DFT results

With r2SCAN meta-GGA, we obtain for a neutral O-site vacancy (site 2 of 6) in angelellite (Fe₄As₂O₁₁) (34-atom cell, from the pure elements) (remark: not the ground state) an E_f of 2.47 eV.

With r²SCAN-L, we obtain for a neutral N interstitial in IrCu2Al3 (P4/mmm) (24-atom cell, from the pure elements) (remark: doubtful: it includes the strain energy of another functional's geometry) an E_f of 0.76 eV.

With PET-OMat-S+D3(BJ) (machine-learned potential), we obtain for a neutral Li-site vacancy (9-fold site) in α-lithium antimonide (under +2.4% of biaxial strain in the (0001) plane, 24-atom cell, Sb-rich) an E_f of 0.89 eV.

With DFT (PBEsol), we obtain for a neutral Mn-site vacancy in CoMnTa₂ (P4/mmm) (32-atom cell, from the pure elements) an E_f of 1.85 eV.

With DFT (PBEsol), we obtain for neutral antisite Ti on the Al sublattice in Al₆Ti₇ (R3̄m) (52-atom cell, Al-rich) an E_f of 1.74 eV.

With mBEEF, we obtain for a neutral N-site vacancy (site 1 of 3) in WNb₅C₃N₃ (P3m1) (48-atom cell, from the pure elements) (remark: doubtful: it includes the strain energy of another functional's geometry) an E_f of 3.56 eV.

Calculations on a neutral Nb-site vacancy (11-fold site) in Ga₂Nb₅Sb (I4/mcm) (32-atom cell, from the pure elements) with r²SCAN+SOC (remark: doubtful: it includes the strain energy of another functional's geometry) yield an E_f of 2.83 eV.

With DFT-LDA, we obtain for a neutral Hg-site vacancy (site 2 of 2) in HgCd₂S₃ (Cm) (36-atom cell, from the pure elements) (remark: doubtful: it includes the strain energy of another functional's geometry) an E_f of 3.09 eV.

With HSE06 hybrid DFT, we obtain for neutral antisite Ta on the Mo sublattice in MoTaZr₂C₄ (P1) (32-atom cell, from the pure elements) (remark: doubtful: it includes the strain energy of another functional's geometry) an E_f of -2.09 eV.

Calculations on neutral antisite Si on the Cr sublattice in Cr₂LaSi₂C (P4/mmm) (24-atom cell, from the pure elements) with DFT (PBEsol) yield an E_f of 1.73 eV.

With r2SCAN meta-GGA, we obtain for a neutral Nb self-interstitial in InNiNb₄C₂ (P6̄m2) (32-atom cell, from the pure elements) an E_f of 7.52 eV.

With DFT (PBEsol), we obtain for a neutral P vacancy (next to 2 Nb and 4 Ta) in Ta3Nb3AsP5 (Cm) (36-atom cell, from the pure elements) (remark: doubtful) an E_f of 4.47 eV.

Calculations on neutral antisite P on the In sublattice (site 4 of 4) in In₇NP₆ (Imm2) (28-atom cell, from the pure elements) with HSE06 hybrid DFT (remark: doubtful: it includes the strain energy of another functional's geometry) yield an E_f of 1.60 eV.

With PET-OMat-S (machine-learned potential), we obtain for a neutral Cs vacancy in CsNaPtAs2 (C2/c) (30-atom cell, from the pure elements) an E_f of 1.15 eV.

With r2SCAN meta-GGA, we obtain for a neutral vanadium-site vacancy in vanadium monoboride (VB) (Pnma) (32-atom cell, V-rich) an E_f of 5.03 eV.

Calculations on neutral antisite Sn on the Zn sublattice (next to 2 Sn and 2 Zn) in Sn₃Zn₅Sr₂ (P4mm) (30-atom cell, from the pure elements) with HSE06 hybrid DFT (remark: doubtful: it includes the strain energy of another functional's geometry) yield an E_f of 0.23 eV.